Simulation summary

## Th3IrH4O4 (space group P4/mbm)
r2SCAN+rVV10 results
density: 10.53 g/cm³
energy above competing phases: 112 meV/atom
cohesive energy: 6.23 eV/atom
states at Fermi level: 0.23 per eV per atom

## MoCo3Ni3 (space group P4mm)
r2SCAN meta-GGA results
density: 9.46 g/cm³
energy above competing phases: 30 meV/atom
cohesive energy: 4.83 eV/atom
states at Fermi level: 0.71 per eV per atom

## LaSnTaO6 (space group P21/c)
r2SCAN meta-GGA results
density: 7.43 g/cm³
energy above competing phases: 7 meV/atom
cohesive energy: 6.54 eV/atom

## Ir2VO7 (space group P21/c)
r2SCAN+rVV10 results
density: 8.09 g/cm³
energy above competing phases: 29 meV/atom
cohesive energy: 5.45 eV/atom
states at Fermi level: 0.37 per eV per atom